First-principles data

Bi4Sb3Te(001) surface (#6) / r2SCAN+rVV10 / E_surf 0.36 J/m²
V4W3(103) surface (#139) / DFT (r2SCAN) / E_surf 3.22 J/m²
Mg2ZnO3(001) surface (#71) / DFT (r2SCAN) / E_surf 1.01 J/m²
ordered TiGe0.25Si0.75(012) surface (#11) / DFT (PBEsol) / E_surf 1.93 J/m²